Simulation summary

Task: estimate the r²SCAN+rVV10 result for Cs3Hg4 in Immm.
Answer: average volume per atom 44 Å³/atom

Task: estimate the HSE06+D3 result for Ge2TeSe in R-3m.
Answer: average volume per atom 23 Å³/atom